DFT results

CaHfRuO<sub>6</sub> [P-31c, No. 163] by r²SCAN → Ca 3d PDOS at E<sub>F</sub> (states/eV/Ca atom) 0.043, Hf 5d PDOS at E<sub>F</sub> (states/eV/Hf atom) 0.054, Ru 4d PDOS at E<sub>F</sub> (states/eV/Ru atom) 1.51, O 2p PDOS at E<sub>F</sub> (states/eV/O atom) 0.42
Ir2Cd3H12 [P1] by r²SCAN → elastic stiffness C44 7.4 GPa, elastic stiffness C55 11.7 GPa, elastic stiffness C66 15.4 GPa, elastic stiffness C14 9.1 GPa, elastic stiffness C15 5.3 GPa, elastic stiffness C16 0.0 GPa
K4MnNp3Te8 [R-3m] by r2SCAN+rVV10 → d<sub>NN</sub>(Mn–Te) 3.01 angstrom, d<sub>NN</sub>(Np–Te) 3.12 angstrom, d<sub>NN</sub>(K–Te) 3.46 angstrom
NH<sub>4</sub>AuWSe<sub>4</sub> [I-4, No. 82] by r2SCAN+rVV10 shifted to the HSE06 gap → RI (long-wavelength limit) 2.77, ε<sub>inf</sub> 7.66, index of refraction at 589 nm 4.37, birefringence Δn at long wavelengths 0.128, birefringence (λ = 589 nm) 0.126, photon energy at which the direct absorption coefficient reaches 1 μm⁻¹ 2.09 eV
V<sub>3</sub>CoNi<sub>2</sub> [P4/mmm, No. 123] by r²SCAN → bulk modulus B 207 GPa
MgInCrO<sub>4</sub> [P4<sub>1</sub>22, No. 91] by r2SCAN+U → splitting between the top valence band and the next same-spin band 0.00 eV
Ba<sub>12</sub>Ag<sub>2</sub>Au<sub>5</sub> [C2/m, No. 12] by r²SCAN → ΔE<sub>f</sub> -0.44 eV per atom
Ag3GaAl2 [P21/m] by r²SCAN → ħω_p (intraband, unscreened) 5.62 eV, minimum unscreened ħω_p over polarizations 5.03 eV, lowest plasmon frequency 11.48 eV, LSPR quality factor −ε′/ε″ (λ = 633 nm) 0.45, solar absorptance of an opaque sample 25 %, T<sub>vis</sub> of a 10 nm film 14 %